Calculated properties

With band alignment (HSE06, as a correction to r²SCAN+rVV10), we obtain for the (110) facet of chalcopyrite copper indium ditelluride a margin for making hydrogen at pH 7 by HSE06 of -0.10 eV, a margin for making oxygen at pH 7 by HSE06 of -0.11 eV and a limiting margin for splitting neutral water by HSE06 at the most stable face of -0.11 eV.
With r²SCAN+rVV10, we obtain for Ni2ZnB (C2/m, No. 12) a shear modulus of 76 GPa and a Young's modulus of 203 GPa.
With HSE06 hybrid DFT, we obtain for SbAsTe3 (C2/m, No. 12) a theoretical least direct gap of 0.64 eV.
Calculations on Ag3BiSe3 (R3c, No. 161) with an optimally tuned hybrid (PBE-based) yield a tuned share of exact exchange at short range of 25.1 % and a spread of the Wannier function that it's tuned on of 3.25 Å².
With r2SCAN meta-GGA, we obtain for Ca3Al2Ge2 (Immm, No. 71) a net moment of 0.00 μB/atom.
With HSE06 hybrid DFT, we obtain for LiPa3O8 (Pm-3m) a theoretical least direct gap of 4.28 eV.
Calculations on the (10-12) facet of SrPdSi (P63/mmc, No. 194) with r2SCAN meta-GGA yield a work function of 3.43 eV.
With r2SCAN meta-GGA, we obtain for the (120) facet of Zr3GeSi (Cmmm, No. 65) a surface energy of 2.01 J/m2.